DFT results

DFT (r2SCAN) gives a Ga atom (bonded to 4 O; 2.65 Å from the defect) at an O vacancy (charge +2; the missing O was bonded to 2 Ga and 1 Zn; nearest metals Zn at 1.9 Å, Ga at 2.1 Å, Ga at 2.7 Å, In at 3.6 Å and Ga at 3.8 Å) in amorphous InGaZnO4 (remark: such values missed their lab check; a learned potential made the glass; includes a lasting rearrangement of the glass) a quadrupole coupling C_Q of ⁷¹Ga of 24.9 MHz and a field-gradient asymmetry η of 0.76. HSE06 on r²SCAN geometries gives a Ga atom (bonded to 4 O; 3.38 Å from the defect) at an O vacancy (charge +2; the missing O was bonded to 2 Ga and 2 Zn; nearest metals Ga at 1.8 Å, Zn at 2.3 Å, Zn at 2.6 Å, Ga at 2.6 Å and Zn at 3.0 Å) in gallium zinc oxide (amorphous, 2 Ga per 1 Zn) (remark: such values missed their lab check; a learned potential made the glass; includes a lasting rearrangement of the glass) a quadrupole coupling C_Q of ⁷¹Ga of -7.7 MHz. r²SCAN with semicore states gives a Ga atom (bonded to 4 O at 1.81 to 1.86 Å) in amorphous In-Ga-Zn oxide (In:Ga:Zn = 2:2:1) (defect-free, quenched sample 1) (remark: such values missed their lab check; a learned potential made the glass; the sign means little, as η is near 1) a quadrupole coupling C_Q of ⁷¹Ga of 19.6 MHz. HSE06 on r²SCAN geometries predicts that a Ga atom (bonded to 5 O; 3.93 Å from the defect) at an O vacancy holding one H (charge +1; as H on metal; the missing O was bonded to 3 Ga; nearest metals Ga at 1.7 Å, Ga at 1.9 Å, Ga at 2.5 Å, Ga at 3.1 Å and Ga at 3.5 Å) in amorphous-phase Ga2O3 (remark: such values missed their lab check; a learned potential made the glass) has a quadrupole coupling C_Q of ⁷¹Ga of -12.9 MHz.